Computed values

r2SCAN+rVV10 run on amorphous SiO2 with 4.1 × 10¹⁴ F atoms/cm², etch step (*O)SiF3 + H2O(g) → *OH + SiF3(OH)(g) (H2O breaking the last Si-O back bond; once the site has reacted with 1 HF), Si site with initial Si-F bond lengths of 1.56, 1.57 and 1.57 Å and Si-O of 1.61 Å, cleavage of the 1.61 Å bond, 1.45 nm² surface cell (remark: one patch of a glass that a learned potential made; one site of one small amorphous model; the surface is metastable, as it has a lower form) finished: length of the new O-H bond in the product = 0.96 Å
LAK on r2SCAN geometries run on amorphous InGaZnO4 of low density (5.24 g/cm³), O atom (bonded to 2 In, 1 Ga and 1 Zn; 2.85 Å from the defect) at an O vacancy holding one H (charge +1; as H on metal; the missing O was bonded to 2 Ga and 1 Zn; nearest metals Ga at 1.8 Å, Ga at 2.1 Å, Zn at 2.7 Å, In at 3.6 Å and In at 3.9 Å) (remark: such values missed their lab check; a learned potential made the glass) finished: quadrupole coupling C_Q of ¹⁷O = 2.23 MHz
ωB97M-V//r2SCAN+rVV10 run on benzaldehyde adsorbed on diamond(100)-(2×1), with one H on each dimer atom, not dissociated, surface concentration 0.99E14 cm-2 (remark: not checked against measurements) finished: adsorption energy (negative if bound) = -0.64 eV
DD-RSH-CAM run on FeSi-type RuSi, iodine atom occupying a silicon lattice site (remark: an unsure finite-size correction; spin-orbit coupling matters here, and is left out; a less sure level; a charge may not be stable; this method missed its lab check) finished: transition level above valence band (+3/+2) = 0.11 eV, transition level below conduction band (+3/+2) = 0.35 eV, transition level above valence band (+2/+1) = 0.22 eV, transition level below conduction band (+2/+1) = 0.25 eV
HSE06-D3(BJ)//r2SCAN+rVV10 run on clean Si(001)-2x1, reaction AsH3(g) → AsH2* + H* (dissociative adsorption; AsH2 goes to the Ga atom and H to the Si atom) at the two atoms of one dimer (bare Si and bare Ga), A = 2.36 nm² per surface cell (remark: not checked against measurements; the adsorbed state is at another site) finished: adsorption energy before reaction (negative if bound) = -1.09 eV
r2SCAN-D4//PBE0-D3(BJ) run on the gas-phase reaction WCl5(OtBu) → WCl5 + OtBu (remark: not checked against measurements; spin-orbit coupling is treated only roughly) finished: bond dissociation enthalpy at 298 K = 293.6 kJ/mol
transition-state theory on r2SCAN-D4//PBE0-D3(BJ) run on gas-phase reaction HfI4 + H2S → HfI3(SH) + HI (remark: not checked against measurements; the barrier from the reactants' complex may be much higher) finished: log10 of the rate per molecule in s⁻¹ under 100 Pa of the co-reactant (200 °C) = -2.9, log10 of the rate per molecule in s⁻¹ under 100 Pa of the co-reactant (300 °C) = -1.8, log10 of the rate per molecule in s⁻¹ under 100 Pa of the co-reactant (400 °C) = -1.0
RPBE//r2SCAN+rVV10 run on α-phase Al2O3(0001) surface after hydroxylation, with an areal density of bridging OH of 15.3 nm⁻², reaction O-H* + SiMe3(NMe2) → O-SiMe3* + HNMe2 (first ligand exchange), A = 1.37 nm² per surface cell (remark: not checked against measurements; includes a rearrangement after desorption; the by-product is still bonded) finished: desorption energy of the gaseous product = -2.70 eV
rev-vdW-DF2//r2SCAN+rVV10 run on clean (110) facet of Mo, reaction ZnEt2 → ZnEt* + Et* (ZnEt2 = diethylzinc) at a full inhibitor layer of aniline (bound by aniline → C6H6N* + ½ H2; 2.6 per nm²), less one molecule per cell,, A = 1.54 nm² per cell (remark: not checked against measurements) finished: reaction energy (from the separated reactants to the adsorbed products) = -2.08 eV
vdW-DF2 run on H2O on the clean Ta-terminated (0001) surface of θ-TaN, not dissociated, surface concentration 1.12E14 cm-2 (remark: the same calculation in r2SCAN+rVV10 missed its lab check; the surface is metastable, as it has a lower form; at best metastable, as a reacted form is lower in r2SCAN+rVV10) finished: adsorption energy (negative if bound) = -0.63 eV
r²SCAN run on NaCl (space group Fm-3m), cleavage on the (100) plane (remark: this method missed its lab check; leaves out plastic flow and lattice trapping) finished: Griffith mode-I fracture toughness (lowest over the crack front's directions) = 0.141 MPa m^0.5, Griffith mode-I fracture toughness (highest over the crack front's directions) = 0.142 MPa m^0.5
HSE06-D3(BJ)//r2SCAN+rVV10 run on OH-terminated amorphous HfO2 (6.7 OH nm⁻²), reaction [C6H6N]* + HfI4 → I* + [C6H6N]HfI3 at a full inhibitor layer of aniline (bound by aniline + OH* → C6H6N* + H2O; 4.2 per nm²), A = 1.19 nm² per cell (remark: not checked against measurements; from a constrained structure, not a true saddle; one patch of a glass that a learned potential made) finished: transition-state energy (relative to the separated reactants) = 0.49 eV, activation barrier (from the adsorbed state) = 1.34 eV
LAK on r2SCAN geometries run on amorphous gallium zinc oxide with an atomic Ga:Zn ratio of 5:1, Ga atom (bonded to 4 O at 1.83 to 1.92 Å), quenched sample no. 1, free of defects (remark: such values missed their lab check; a learned potential made the glass) finished: quadrupole coupling C_Q of ⁷¹Ga = 19.3 MHz
PBE0-D3(BJ)/SMD//B3LYP-D4 run on cleavage of the Ti–O bond by H2SO4 in water for the Ti(OH)3-OTi(OH)3 cluster model of TiO2, via initial addition of the incoming ligand to the metal, 1 M etchant as a preformed complex, 3 added explicit waters (remark: this method missed its lab check; a lower path may exist; the metal has fewer neighbors than in many solids, so may react far more easily than its film; the metal may hold too few waters; ωB97M-V's barriers on metals are below measured ones; forms with a further bridge, which can be much lower, were left out) finished: Gibbs energy barrier at 25 °C (largest rise from the reactants or any minimum reached first) = 40.3 kJ/mol, log10 of the Eyring rate per bond in s⁻¹ (25 °C, 1 mol/L of preassociated etchant) = 5.7
HSE06 on r2SCAN geometries run on amorphous In-Ga-Zn-O (In:Ga:Zn = 1:3:2), In atom (bonded to 6 O; 3.47 Å from the defect) at an O vacancy holding one H (charge +1; as H on metal; the missing O was bonded to 2 Ga and 1 Zn; nearest metals Ga at 1.7 Å, Zn at 1.9 Å, Ga at 2.1 Å, Ga at 2.9 Å and In at 3.5 Å) (remark: such values missed their lab check, which had only other elements; a learned potential made the glass) finished: quadrupole coupling C_Q of ¹¹⁵In = 321 MHz
r2SCAN+rVV10//rev-vdW-DF2 run on CHCO* fragmentation step giving CH* + CO* on an W(110) slab (remark: not checked against measurements) finished: reaction energy (each species adsorbed separately) = -0.47 eV